First-principles data

* CaPdCu2Be2 [Imma, No. 74], no spin: r2SCAN mean atomic volume 13.8 A^3/atom